Computed values

When LuAlO3 (lutetium orthoaluminate) in #148 is calculated with WC, the electron effective mass m* is 0.46 mₑ.
When H1 In1 O1 in #70 (same cell size and shape as InOF) is calculated with GGA-PBE, the electron effective mass m* is 0.51 mₑ.
We ran GGA-PBE on GaAlNP in Pmc21 and found that its electron effective mass m* is 0.21 mₑ.
When zinc-blende CdS in F-43m (at 4 GPa) is calculated with r²SCAN, the electron effective mass m* is 0.15 mₑ. In experiments on CdS (hexagonal, P63mc) at ambient pressure, the electron mass is 0.21 m_e.
We ran GLLB-SC on Sn3GeO4 in Cm (at 2 GPa) and found that its electron effective mass m* is 0.31 mₑ.
We ran PBE+D3 on Li2AuCl3 in P-3m1 and found that its electron effective mass m* is 0.50 mₑ.
When ordered Al1.75In0.25NP in #8 is calculated with GGA-PBE, the electron effective mass m* is 0.22 mₑ.
When ordered AlP0.4As0.4Sb0.2 in #44 is calculated with WC, the electron effective mass m* is 0.35 mₑ.
We ran GGA-PBE on Ba2BiTaO6 in R-3 and found that its electron effective mass m* is 0.49 mₑ.
When t-hafnium(IV) oxide (under biaxial strain of +1.5% in the (001) plane) is calculated with r²SCAN, the electron effective mass m* is 0.75 mₑ.
When Ge1 O1 P4 Se1 Si3 in #1 is calculated with GGA-PBEsol, the electron effective mass m* is 0.31 mₑ.
When Ge4SSe2Te in Pm (+3% uniaxial strain along [010]) is calculated with GLLB-SC (remark: doubtful), the electron effective mass m* is 0.22 mₑ.
When Cd2 Mg1 S3 in #156 is calculated with GGA-PBEsol, the electron effective mass m* is 0.16 mₑ.
We ran vdW-DF2 on ordered MgS0.875Se0.125 in #156 and found that its electron effective mass m* is 0.25 mₑ.
When Ge1 N2 O1 Si1 in #8 ((001) in-plane biaxial strain of -1.5%, no out-of-plane cell relaxation) is calculated with GLLB-SC, the electron effective mass m* is 0.46 mₑ.
We ran GGA-PBEsol on Ba1 C2 Cl2 N2 S2 Sn1 in #6 ((001) in-plane biaxial strain of +1.6%, no out-of-plane cell relaxation) and found that its electron effective mass m* is 0.94 mₑ.